DFT results

## F-covered CoSi2(110) surface with Co/Si termination (atomic F adlayer), 1.21 nm² surface supercell
rev-vdW-DF2 results
remark: the surface itself rearranges
work function (9.9 per nm²): 6.66 eV
mean Bader charge per adsorbate (9.9 per nm²): -0.83 e
work function (13.2 per nm²): 6.53 eV
mean Bader charge per adsorbate (13.2 per nm²): -0.83 e

## Al [Fm-3m], free-standing 2.3 nm thick (111) film, 10 atomic layers
RPBE on rescaled r2SCAN geometries results
remark: this method missed its lab check on elements' work functions
work function: 3.94 eV

## surface-bound AlF on the (211) facet of iridium, 1.09 nm² surface supercell
rev-vdW-DF2 results
work function (16.4 per nm²): 4.53 eV
mean Bader charge per adsorbate (16.4 per nm²): 1.32 e

## adlayer of RuCp on Ru(10-11), 0.93 nm² surface supercell
rev-vdW-DF2 results
work function (1.1 per nm²): 4.41 eV
mean Bader charge per adsorbate (1.1 per nm²): 0.10 e
work function (2.2 per nm²): 4.18 eV
mean Bader charge per adsorbate (2.2 per nm²): 0.02 e
work function (3.2 per nm²): 4.12 eV
mean Bader charge per adsorbate (3.2 per nm²): -0.02 e

## RuSi [Pm-3m], free-standing 0.48 nm diameter [110] nanowire, 6 atoms per repeat, as Ru3Si3
DFT (r2SCAN) results
remark: this method missed its lab check on elements' work functions; counted from a Fermi level inside its gap
work function: 4.40 eV

## CH3COCHCOCH3 adsorbate layer on the molybdenum (111) surface, 1.2 nm² cell, acac: acetylacetonate
rev-vdW-DF2 results
remark: a forced packing, past saturation
work function (5.0 per nm²): 4.33 eV
mean Bader charge per adsorbate (5.0 per nm²): -0.98 e

## columbium [No. 229], freestanding 1.17 nm thick membrane with (110) surface orientation, made, number of atomic layers N = 5
RPBE on rescaled r2SCAN geometries results
remark: this method missed its lab check on elements' work functions
work function: 4.38 eV

## TiN(111), with a full layer of O in the places of the next N, after adsorbing 6.5 Cl per nm², 0.93 nm² cell
RPBE//r2SCAN+rVV10 results
remark: a rebuilt layer, which a real surface needn't reach
work function: 6.11 eV
change in work function from the unmodified surface: 0.75 eV

## Br/Cu(110) with 5.6 Br atoms nm⁻² adsorbed on the originally clean surface, surface unit cell of 0.72 nm²
rev-vdW-DF2//r2SCAN+rVV10 results
remark: r2SCAN+rVV10 missed its lab check on level shifts
work function: 5.68 eV
change in work function from the unmodified surface: 0.95 eV

## S-covered RuAl(110) at a coverage of 12.0 S atoms/nm², starting from the clean surface, surface unit cell of 1.00 nm²
r2SCAN+rVV10 results
remark: a rebuilt layer, which a real surface needn't reach; r2SCAN+rVV10's magnetism here may be an artefact; this method missed its lab check on level shifts
work function: 6.19 eV
change in work function from the unmodified surface: 1.35 eV

## atomic I adlayer on Pt(111), 1.29 nm² surface supercell
rev-vdW-DF2 results
work function (3.1 per nm²): 4.77 eV
mean Bader charge per adsorbate (3.1 per nm²): 0.09 e
work function (3.9 per nm²): 4.70 eV
mean Bader charge per adsorbate (3.9 per nm²): 0.07 e
work function (4.7 per nm²): 4.68 eV
mean Bader charge per adsorbate (4.7 per nm²): 0.05 e

## single Sc atom on unsupported graphene with a six-carbon pore, one hexagon in size, whose 6 pore-edge atoms are substituted by O, adsorption site, 66-atom periodic sheet
r2SCAN+rVV10 results
work function (on the atom's side): 3.23 eV

## SiH3 adlayer on Si-terminated MnP-type RhSi(011) (b < a < c), 1.58 nm² surface supercell
rev-vdW-DF2 results
work function (6.3 per nm²): 4.62 eV
mean Bader charge per adsorbate (6.3 per nm²): 0.08 e
work function (7.6 per nm²): 4.94 eV
mean Bader charge per adsorbate (7.6 per nm²): 0.10 e
work function (10.1 per nm²): 4.79 eV
mean Bader charge per adsorbate (10.1 per nm²): 0.15 e

## adlayer of atomic Si on Si-terminated C49-TiSi2(021) (axes a < c < b), 1.36 nm² surface supercell
rev-vdW-DF2 results
work function (15.5 per nm²): 4.83 eV
mean Bader charge per adsorbate (15.5 per nm²): -0.06 e

## pseudomorphic Al on Os(0001), 1 monolayer
r2SCAN+rVV10 results
work function: 4.47 eV
shortest distance from the first layer to substrate Os: 2.67 Å
Bader charge per atom of the first layer: 1.09 e
magnitude of the top layer's Hirshfeld spin moment per atom: 0.00 μB

## N/HfN(100) adlayer system with atomic N on the mixed Hf/N termination, 1.03 nm² surface supercell
rev-vdW-DF2 results
remark: the surface itself rearranges; the program warned about an electronic state
work function (3.9 per nm²): 5.03 eV
mean Bader charge per adsorbate (3.9 per nm²): -1.28 e
work function (10.7 per nm²): 5.31 eV
mean Bader charge per adsorbate (10.7 per nm²): -1.16 e
work function (11.7 per nm²): 5.33 eV
mean Bader charge per adsorbate (11.7 per nm²): -1.12 e